{"formula": "hydroxylated monoclinic HfO2 (-111) facet with 2.3 terminal OH and 2.3 μ-OH groups per nm²", "case": "Hf atom (bonded to 4 Br, and to 2 O of the surface) of intact adsorbed HfBr4, coverage 0.76 × 10¹⁴ cm⁻²", "xc": "r²SCAN ΔSCF on r²SCAN+rVV10 geometries", "remark": "its lab check passed, but had no case like this; its calibration, in a metal, may not carry over; at best metastable, as a reacted form is lower; a bond of the surface opens; less sure for a transition metal in a compound", "Hf 4f7/2 BE (vs. E_vac of the adsorbate-free surface, one-point calibration to experiment) [eV]": 22.10}